## TiBa₂SiP₄ [C2]
r2SCAN results
density: 3.67 g/cm³
formation energy with respect to competing phases: 86 meV/atom
atomisation energy per atom: 4.38 eV/atom

## Cs2Pt [P63/mmc]
r2SCAN results
density: 6.71 g/cm³
atomisation energy per atom: 2.43 eV/atom

## MnTiSi [Pnma]
r2SCAN results
density: 5.10 g/cm³
D(E_F): 0.21 per eV per atom

## Rh2OS2 [Ibca]
r²SCAN+rVV10 results
density: 6.52 g/cm³
formation energy with respect to competing phases: 243 meV/atom
atomisation energy per atom: 4.65 eV/atom

## Sn₅In₂V₃ [C2/m]
r2SCAN results
density: 7.41 g/cm³
formation energy with respect to competing phases: 37 meV/atom
atomisation energy per atom: 3.56 eV/atom
D(E_F): 0.41 per eV per atom

## MgZnBeO3 [Pbca]
r2SCAN results
density: 4.12 g/cm³
formation energy with respect to competing phases: 73 meV/atom
atomisation energy per atom: 5.04 eV/atom

## Fe₂YCaGe₂Si₂ [Amm2]
r2SCAN results
density: 5.20 g/cm³
atomisation energy per atom: 4.56 eV/atom
D(E_F): 0.459 per eV per atom

## Y2Fe2Pd [I4/mmm]
r2SCAN results
density: 6.54 g/cm³
formation energy with respect to competing phases: 274 meV/atom
atomisation energy per atom: 4.44 eV/atom
D(E_F): 0.53 per eV per atom